First-principles data

| Formula | System | Functional | Remark | Result |
|---|---|---|---|---|
| slab model of the monoclinic ZrO2 (-101) surface (P21/c, free-standing, 16 cation layers) | bare surfaces | r2SCAN+rVV10 | the same calculation in HSE06 missed its lab check; the k-mesh can miss a band edge | bulk-referenced ionization potential (average of the two surfaces) 6.55 eV |
| a free-standing (010) film of 8 cation layers cut from polar orthorhombic (Pca21) HfO2 | polar axis c, in-plane lattice relaxed, with areas as cut, bare | one-shot HSE06 on r2SCAN+rVV10 orbitals and geometries | not checked against measurements; the k-mesh can miss a band edge | ionisation energy (mean of both faces) 8.22 eV; electron affinity E_vac − E_C (avg. of both sides) 2.74 eV; calculated E_gap (counting any surface states) 5.49 eV |
| slab model of the monoclinic Hf0.5Zr0.5O2 (011) surface (P21/c, free-standing, 8 cation layers) | alternately stacked hafnium and zirconium planes, uncoated | r2SCAN+rVV10 | not checked against measurements; the k-mesh can miss a band edge | ionisation energy (mean of both faces) 6.29 eV; electron affinity E_vac − E_C (avg. of both sides) 2.09 eV; calculated E_gap (counting any surface states) 4.20 eV |